At the PBEsol on HSE06 geometries level, zirconium replacing gallium in zincblende GaAs (charge 0, spin 1/2, about D2 symmetry, nucleus: As with 4 Ga at 2.44 to 2.46 Å, 6.2 Å from the atom with the most spin, mean of 4 alike) shows a ⁷⁵As NQCC of -3.82 MHz and a local spin population from Voronoi analysis of 0.003 electrons.